{"formula": "ordered W₀.₅Mo₀.₅N", "sg": "P-6m2", "xc": "PBEsol", "lattice constant a [Å]": 2.832, "lattice constant c [Å]": 11.39, "density [g/cm³]": 12.92, "mean distance to the nearest neighbour [Å]": 2.160}